Computed values

r2SCAN predicts that the (001) surface of rutile TiO2 (P42/mnm) (4.4 Å film) (remark: doubtful: it includes the strain energy of another functional's geometry) has a surface energy σ of 2.26 J m⁻². Measurements on TiO2 (rutile, P42/mnm) find a mean surface energy of 2.2 J/m² (anhydrous surface).
LDA gives an In₂GaAl₃As₆(1 0 0) slab (C2/m) (film 6.8 angstroms in thickness) a surface energy σ of 0.66 J m⁻².
PBE+rVV10L predicts that a wurtzite HgS(10-10) slab (film 14.7 angstroms in thickness) (remark: doubtful: it includes the strain energy of another functional's geometry) has a surface energy σ of 0.27 J m⁻².
PBEsol gives a B2 W₀.₅Mo₀.₅(1 1 0) slab (film 8.9 angstroms in thickness) a surface energy σ of 3.36 J m⁻².
PBEsol predicts that the (111) surface of Cs2SnI6 (Fm-3m) (7.0 Å film) (remark: doubtful: it includes the strain energy of another functional's geometry) has a surface energy σ of 0.05 J m⁻².
r2SCAN predicts that an ordered TiSi₀.₅Ge₁.₅(1 0 0) slab (C2) (film 4.3 angstroms in thickness) (remark: doubtful: it includes the strain energy of another functional's geometry) has a surface energy σ of 1.23 J m⁻².
PET-MAD-S 1.6 (machine-learned potential) predicts that a ZnGeN₂(11-20) slab (P3m1) (film 8.0 angstroms in thickness) has a surface energy σ of 1.32 J m⁻².
MEAM (force field) gives an ω-Ti(10-10) slab (film 18.5 angstroms in thickness) a surface energy σ of 2.77 J m⁻². Experiment gives Ti (phase not stated) a mean surface energy of 1.69 J/m² (at the melting point).
PBE gives the (11-20) surface of WC-type NbN (P-6m2) (4.4 Å film) (remark: doubtful: it includes the strain energy of another functional's geometry) a surface energy σ of 2.91 J m⁻².
PBEsol gives a Si₃CGe₂(1 0 0) slab (I-4m2) (film 7.2 angstroms in thickness) a surface energy σ of 1.00 J m⁻².
PBE predicts that the (100) surface of Al5N3As2 (I-4m2) (3.5 Å film) has a surface energy σ of 0.62 J m⁻².
MACE-MPA-0 (machine-learned potential) gives the (11-20) surface of MnFeNi (P3m1) (4.9 Å film) a surface energy σ of 2.41 J m⁻².